{"formula": "hydroxylated monoclinic HfO2(001), with 7.6 bridging OH per nm², then modified (OH replaced by F: 0.9 per nm²)", "case": "recoil ejection of F from the surface, fluorine at a depth of 0.60 Å from the slab's highest atom, attached through 2 F–Hf bonds, recoiling perpendicularly outward, 0 K, 1.06 nm² cell", "xc": "r2SCAN meta-GGA", "remark": "not checked against measurements", "neutral F removal energy at frozen geometry [eV]": 7.32}
{"formula": "sheet of NbOI2-type NbOClI, Cl side up and I side down", "case": "fixed-lattice homogeneous switching", "xc": "r2SCAN meta-GGA", "remark": "not checked against measurements", "ferroelectric switching barrier [meV per 8-atom cell]": 23.23}
{"formula": "reaction Al(C2H5)2(MeCp)* → Al(C2H5)2* + (MeCp)* on Al-terminated D023-ZrAl3(110)", "xc": "RPBE//rev-vdW-DF2", "remark": "a reactant or product has no intact minimum", "apparent activation energy relative to the gas-phase reactant [eV]": 0.42}
{"formula": "gas-phase reaction Ru(C2H5)Cp(CO)2 + SiCl(OSiH3)3 → Ru(C2H5)Cl(CO)2 + Si(OSiH3)3(cyclo[CHCHCHCHCH])", "case": "second reactant: a molecular model of a chloride; surface modeled: silica", "xc": "transition-state theory with Eckart tunneling on ωB97M-V//ωB97X-D3(BJ)", "remark": "not checked against measurements", "log10 per-collision reaction probability (HPL, 100 °C)": -36.4, "log10 per-collision reaction probability (HPL, 200 °C)": -30.4, "log10 per-collision reaction probability (HPL, 300 °C)": -26.5, "log10 per-collision reaction probability (HPL, 400 °C)": -23.7}
{"formula": "hydroxylated α-cristobalite SiO2(101) (single silanols, 4.9 OH/nm²)", "case": "band of the Si-O stretch of OH bonded to Al and Si (one mode per cell) at the reacting site after the step Al-O-H* + HfCl4 → Al-O-HfCl3* + HCl (earlier: AlMe3 monomer binds at O-H and loses Me as CH4, then H2O replaces the grafted group's Me with OH, releasing CH4 (twice)), 1.6 nm² supercell", "xc": "DFT (PBEsol)", "remark": "not checked against measurements; the product may have lower forms; rough, from few k-points", "IR band intensity per simulation cell (sum over both field directions parallel to the surface) [km/mol]": 170}
{"formula": "Ti_N in the outermost plane of the TiN(100) surface", "case": "Ti shifts off the site during geometry optimization", "xc": "RPBE on rescaled rev-vdW-DF2 geometries", "remark": "the same calculation in rev-vdW-DF2 missed its lab check on pure metals; magnetic, but relaxed without spin; metastable, as the impurity lies lower away from the site", "energy to substitute Ti for N, with Ti from Ti(s) and N released as gaseous NH3 minus 3/2 H2 [eV]": 4.16}
{"formula": "diffusion of the interstitial H along the coincidence interface of RuAl(110) with O-terminated α-quartz SiO2(0001)", "case": "surface cell ratio 10:6, misorientation 0°, ε1 = 1.1% and ε2 = -1% in SiO2", "xc": "RPBE", "remark": "the same calculation in r2SCAN missed its lab check; an idealized interface; some host atoms leave their sites in the lowest form; not relaxed in its magnetic state; the interface was relaxed in a higher electronic state", "migration barrier along [001] [eV]": 1.07, "migration barrier along [1-10] [eV]": 0.92, "lowest activation energy for migration along the boundary minus that in the bulk [eV]": 0.73, "migration barrier in the easiest direction minus the bulk's, plus the segregation energy [eV]": -0.32}
{"formula": "(0001) face of 4H-SiC with one hydrogen atom bonded to every surface silicon atom", "case": "etch step (*C)Si(OH)3 + H2O(g) → *CH + Si(OH)4(g) (H2O breaking the last Si-C back bond; once the site has reacted with 2 H2O), 0.98 nm² supercell", "xc": "r2SCAN+rVV10", "remark": "on the hexagonally stacked one of this polytype's two terraces", "Si-O distance at the transition state (a bond that the reaction forms) [Å]": 2.01, "C-H distance at the transition state (a bond that the reaction forms) [Å]": 3.07, "oxygen–hydrogen separation in the transition state for the bond that breaks [Å]": 0.98, "silicon–carbon separation in the transition state for the bond that breaks [Å]": 2.59}
{"formula": "amorphous Ga-Zn oxide (Ga:Zn = 1:1)", "case": "O atom (bonded to 2 Ga and 1 Zn; 3.88 Å from the defect) at an O vacancy holding one H (charge -1; as H on metal; the missing O was bonded to 1 Ga and 3 Zn; nearest metals Zn at 1.7 Å, Zn at 1.9 Å, Ga at 2.2 Å, Zn at 2.6 Å and Ga at 3.2 Å)", "xc": "r2SCAN meta-GGA", "remark": "not checked against measurements; a learned potential made the glass; metals trap two of the electrons; without the cell's charged background, about 0.2 eV higher per unit of positive charge; with the core hole its sign may differ", "initial-state O 1s core-level binding energy shift relative to the O average in the defect-free film [eV]": -0.46, "initial-state O 1s core-level binding energy shift relative to the same atom in the defect-free structure [eV]": -0.17}
{"formula": "hydrogen interstitial (H_i) in amorphous In-W oxide with In:W = 14:1", "case": "simulation cell of 156 atoms, sample ID 5, Fermi level at the conduction band bottom, energies vs. ½H2", "xc": "HSE06 (relaxed in HSE06)", "remark": "a learned potential made the glass; the activation energy is too high, to judge by measurements on In-Ga-Zn oxides", "ΔE_f(min) + ΔE_m(long-range) for charge state +1 [eV]": -0.11}
{"formula": "ordered In0.25Al0.75As", "sg": "P-43m, no. 215", "case": "indium-site platinum, ordered alloy, under the most favorable growth conditions for the defect, Δμ_Pt = -1.24 eV and Δμ_In = -0.51 eV relative to the elemental phases", "xc": "r2SCAN with HSE06 band edges", "remark": "the defect may not keep this charge in a larger cell; not checked against measurements", "ΔE_f(q = +3) with the Fermi energy at the VBM [eV]": 2.60}
{"formula": "7.6×10²⁰ cm⁻³ Zn-doped SiC (polytype 3C, F-43m, C-site dopant fraction 1.56%)", "case": "non-SOC calculation, ordered array of neutral impurities, host at its undoped r2SCAN lattice constants", "xc": "TASK on r2SCAN geometries", "remark": "not checked against measurements", "relative valence-band velocity after folding correction, at a hole filling of one per dopant": 0.87, "spectral weight retained by the unfolded valence band at the level one hole per dopant would reach [%]": 83, "share of the band on Zn in the valence band at the level that one hole per dopant would reach [%]": 0.5, "valence-band projection onto the replaced host atom prior to doping, at the Fermi level of one hole per dopant [%]": 1.1}
{"formula": "amorphous In-Zn oxide (In:Zn = 5:1)", "case": "In atom (bonded to 5 O; 3.75 Å from the defect) at interstitial H (charge +1; as a hydroxyl; nearest metals In at 2.6 Å, In at 2.7 Å, In at 2.8 Å, In at 2.9 Å and In at 3.1 Å)", "xc": "LAK on r2SCAN geometries", "remark": "such values missed their lab check, which had only other elements; a learned potential made the glass", "indium-115 quadrupolar coupling C_Q [MHz]": 210}
{"formula": "CH2OH(ads) on PF3-precovered Ru(0001) with a PF3 areal density of 2.9 × 10^14 cm⁻²", "case": "1.02 nm² surface supercell", "xc": "optB88-vdW//rev-vdW-DF2", "remark": "the same calculation in rev-vdW-DF2 missed its lab check on clean surfaces", "E_form (ref. CH4(g), H2O(g), H2(g)) [eV]": 0.72, "adsorption energy difference from the bare surface (positive if weaker) [eV]": -0.11}
{"formula": "BN", "sg": "F-43m", "case": "interstitial Zn, neutral", "xc": "HSE06 hybrid DFT", "remark": "from a small supercell, whose images affect the defect strongly", "d(Zn–N) to the closest N atom [Å]": 1.78, "k_stretch(Zn–N) for the nearest N [eV/Å²]": 23.0, "Zn–N distance to the 2nd nearest N atom [Å]": 1.79, "bond-stretching force constant between zinc and its 2nd closest nitrogen atom [eV/Å²]": 21.5, "interatomic distance r(Zn–N) to the 3rd closest N atom [Å]": 1.81, "spring constant for stretching between zinc and the 3rd closest nitrogen atom [eV/Å²]": 19.4}
{"formula": "Ir(100) + 13.6 Cl/nm² (adsorbed on the bare surface)", "case": "surface unit cell of 1.18 nm²", "xc": "r2SCAN+rVV10", "remark": "a rebuilt layer, which a real surface needn't reach; this method missed its lab check on level shifts", "electron work function [eV]": 6.61, "change in surface work function compared with the surface before modification [eV]": 0.88}
{"formula": "a CuInP2S6-type monolayer of CuGaP2Se6 in its polar form", "case": "the polar form is taken with its dipole pointing up, in an applied vertical field D/ε0, positive upward, atoms held fixed", "xc": "HSE06 on r2SCAN+rVV10 geometries", "remark": "not checked against measurements", "calculated band gap E_g under a -2 V/nm external electric field [eV]": 1.858, "calculated band gap E_g under a 0 V/nm external electric field [eV]": 1.885, "calculated band gap E_g under a 2 V/nm external electric field [eV]": 1.876}
{"formula": "antiparallel bilayer of CdI2-type ZnBr2 on PtSe2 in AbC CbA stacking", "case": "stacking written from the bottom layer up, anion sites capitalized, lattice mismatch fully accommodated by strain", "xc": "rev-vdW-DF2", "remark": "not checked against measurements", "potential step ΔV (upper minus lower vacuum) [mV]": 106.7}
{"formula": "Ga-Zn-O in the amorphous phase (Ga:Zn at. ratio 1:5)", "case": "O atom (bonded to 2 Ga and 2 Zn; 3.27 Å from the defect) at an O vacancy holding one H (charge -1; as H on metal; the missing O was bonded to 1 Ga and 2 Zn; nearest metals Ga at 1.5 Å, Zn at 1.5 Å, Zn at 1.9 Å, Zn at 3.1 Å and Zn at 3.2 Å)", "xc": "r2SCAN meta-GGA", "remark": "not checked against measurements; a learned potential made the glass; it may ionize in a larger cell; metals trap two of the electrons, and in HSE06 such forms are almost never as stable as charge +1; without the cell's charged background, about 0.2 eV higher per unit of positive charge; with the core hole its sign may differ", "initial-state O 1s core-level binding energy shift relative to the O average in the defect-free film [eV]": 0.41, "initial-state O 1s core-level binding energy shift relative to the same atom in the defect-free structure [eV]": -0.36}
{"formula": "In-Ga-O in the amorphous phase (In:Ga at. ratio 1:1)", "case": "O atom (bonded to 2 In and 1 Ga; 2.87 Å from the defect) at an O vacancy with one H 4.3 Å away (charge -1; as H on metal; the missing O was bonded to 1 In and 2 Ga; the metals nearest to the vacant site are Ga at 1.6 Å, Ga at 1.7 Å, In at 1.8 Å, Ga at 2.7 Å and Ga at 4.2 Å)", "xc": "r2SCAN meta-GGA", "remark": "not checked against measurements; a learned potential made the glass; metals trap two of the electrons, and in HSE06 such forms are almost never as stable as charge +1; without the cell's charged background, about 0.2 eV higher per unit of positive charge; with the core hole its sign may differ", "initial-state O 1s core-level binding energy shift relative to the O average in the defect-free film [eV]": -0.27, "initial-state O 1s core-level binding energy shift relative to the same atom in the defect-free structure [eV]": 0.15}
{"formula": "reaction 5/3 Ni2Al3(s) + NiCl2(g) → 2/3 AlCl3(s) + 13/3 NiAl(s)", "xc": "rev-vdW-DF2", "remark": "this method missed its lab check, putting depositions too far uphill", "reaction energy (electronic) [eV]": -4.76, "reaction free energy at 200 °C with each gas at 1 bar [eV]": -3.83, "reaction free energy at 300 °C with each gas at 1 bar [eV]": -3.65, "reaction free energy at 400 °C with each gas at 1 bar [eV]": -3.47}
{"formula": "In-Zn-O in the amorphous phase (In:Zn at. ratio 1:2)", "case": "O atom (of a hydroxyl; neighbours In at 2.17 Å (which has 5 O), In at 2.33 Å (6 O), In at 2.34 Å (5 O); H at 0.970 Å; 0.97 Å from the defect) at interstitial H (charge +1; as a hydroxyl; nearest metals In at 2.5 Å, In at 2.5 Å, In at 2.6 Å, In at 2.7 Å and In at 3.5 Å), spectrum broadened by 1 eV, photon energies calibrated using the experimental ZnO peak", "xc": "r2SCAN with a full core hole", "remark": "such values missed their lab check; a learned potential made the glass; includes a lasting rearrangement of the glass", "E_onset (O K-edge, σ = 0.25 Mb) [eV]": 533.19, "center of mass of the O K-edge XAS spectrum between 528 and 548 eV [eV]": 539.11, "photon energy of the 1st of 2 absorption maxima at the oxygen K edge [eV]": 535.6, "O K-edge NEXAFS peak energy (2nd peak out of 2) [eV]": 540.4}
{"formula": "amorphous In-Ga oxide (In:Ga = 2:1)", "case": "O atom (bonded to 4 In; 3.47 Å from the defect) at interstitial H (charge -1; as a hydroxyl; nearest metals In at 2.6 Å, In at 2.8 Å, In at 2.8 Å, In at 2.8 Å and Ga at 2.8 Å)", "xc": "HSE06 on r2SCAN geometries", "remark": "such values missed their lab check; a learned potential made the glass; metals trap two of the electrons, and in HSE06 such forms are almost never as stable as charge +1; includes a lasting rearrangement of the glass", "C_Q (e²qQ/h) of ¹⁷O [MHz]": 3.98}
{"formula": "amorphous HfO2 between TaN(001) electrodes with 4.8 more O per nm²", "case": "N atom (bonded to 5 Ta at 2.11 to 2.34 Å and 1 Hf at 2.51 Å; 3.0 Å from the defect's centre; 0.4 Å outside the electrode's outer plane) at H on O's site (1.9 Å into the amorphous HfO2 from the electrode's outer plane) in a stack", "xc": "PBEsol ΔSCF on r2SCAN geometries", "remark": "atoms' shifts narrowly missed their lab check; one small model of the interface; the stack has a lower, rebuilt form; includes a wider rearrangement of the stack; atoms move off their sites", "defect-induced shift in the N 1s binding energy of the same atom [eV]": 0.59, "initial-state term of ΔE_B(N 1s) relative to the same atom in the defect-free model [eV]": 0.57, "final-state contribution to the N 1s core-level shift relative to the same atom without the defect [eV]": 0.02}
{"formula": "bare Pd(111)", "case": "C atom (bonded to 3 H and C) of intact adsorbed acetic acid, coverage 0.95 per nm²", "xc": "RPBE ΔSCF on r2SCAN+rVV10 geometries", "remark": "the hole is probably overscreened in this small cell; a charge-transfer final state, so the main line may lie higher", "C 1s core-level binding energy (CLBE, Fermi-level reference, aligned to one measured peak) [eV]": 285.75}
{"formula": "rutile TiO2 with 1 P for Ti and 1 N for O in 16 formula units", "case": "lowest arrangement found, stress-free, space group Cm, the ideal rutile cell's axes a ≤ b", "xc": "DFT (PBEsol)", "remark": "the same calculation in r2SCAN+rVV10 missed its lab check; the rutile cell is partly reconstructed; the rutile cell can't hold a distortion that may lower it; the cell is polar, so this may be a frozen ferroelectric's response; undoped rutile TiO2 comes out much too soft", "soft-mode frequency ω_s in the a direction [1/cm]": 89, "polar soft-mode frequency ω_SM along b [1/cm]": 89, "c-axis soft-mode frequency [1/cm]": 73, "soft-mode share of the a-axis lattice permittivity": 0.12, "soft-mode share of the b-axis lattice permittivity": 0.10, "Δε_soft/ε_ion along c": 0.34}
{"formula": "amorphous oxide with a metal composition of In:Ga:Zn = 1:3:6", "case": "O atom (bonded to 2 In and 2 Zn; 3.15 Å from the defect) at interstitial H (charge +1; as a hydroxyl; nearest metals Zn at 2.3 Å, Ga at 2.5 Å, Ga at 2.6 Å, Zn at 2.7 Å and Ga at 3.1 Å)", "xc": "LAK on r2SCAN geometries", "remark": "such values missed their lab check; a learned potential made the glass", "C_Q (e²qQ/h) of ¹⁷O [MHz]": 2.16}
{"formula": "reaction AlH(acac)* → AlH* + acac* on Al/Cu-terminated θ-CuAl2(101)", "case": "acac: acetylacetonate", "xc": "rev-vdW-DF2", "remark": "this method missed its lab check", "transition-state energy relative to the adsorbed reactant [eV]": 1.31}
{"formula": "a Si dangling bond (backed by two Si and one O) near the interface of HfO2/nitrided SiO2 on Si(001)", "case": "0.4 Å into the Si from interface 4, the lower (001) face of Si against SiO2, total charge 0, reaction: Si• + H2 → Si-H + H", "xc": "LC-ωPBE", "remark": "one path at one site in one model; the same calculation in HSE06 missed its lab check", "ΔE_rxn (separated reactants → separated products) [eV]": 0.77}
{"formula": "(001) CuCl2 surface", "case": "reaction Cu* + Cl* + iPrOH(g) → Cu(OiPr)* + HCl(g) at a top Cu atom (originally bonded to 4 Cl), surface unit cell of 1.67 nm²", "xc": "rev-vdW-DF2//r2SCAN+rVV10", "remark": "not checked against measurements; a lower magnetic state may exist; its electronic state is in doubt", "reaction energy for uptake of the ligand [eV]": 0.59}
{"formula": "w-aluminium nitride", "case": "aluminum-site zirconium paired with aluminum-site gallium, charge 0, spin 1/2, about Cs symmetry, nucleus: Zr with 5 N at 2.06 to 2.72 Å, part of the defect and with the most spin", "xc": "HSE06 hybrid DFT", "net spin within the atom's Voronoi cell [electrons]": 0.602, "net s-electron spin within the atom's projector augmented-wave sphere [electrons]": 0.039, "atomic p spin population ρ_p (PAW sphere) [electrons]": -0.002, "d contribution to the site's PAW-sphere spin magnetisation [electrons]": 0.420, "f-orbital spin population in the atom's PAW sphere [electrons]": 0.001}
{"formula": "amorphous Si3N4 substrate covered with NH2 at 4.3 per nm² and NH at 4.3 per nm²", "case": "etch step (*N)2(*NH)SiF + HF(g) + HF(g) → (*N)2SiF2 + *NH2 + HF(g) (HF breaking the Si-N back bond (to *NH), with a second HF as the proton's relay), fourfold-coordinated Si, initially 1.61 Å from F and 1.70/1.78/1.82 Å from its N neighbors, 1.70 Å bond dissociates, 1.16 nm² simulation cell", "xc": "r2SCAN+rVV10", "remark": "this method missed its lab check on barriers; a higher saddle may lie on the way; its edge-sharing tetrahedra may be unusually reactive; one patch of a glass that a learned potential made; one site of one small amorphous model; the path runs on past a lower adduct; the saddle covers only a later part of the step; the saddle covers only part of the step; the surface is metastable, as it has a lower form", "reverse activation barrier measured from an intermediate state [eV]": 0.44}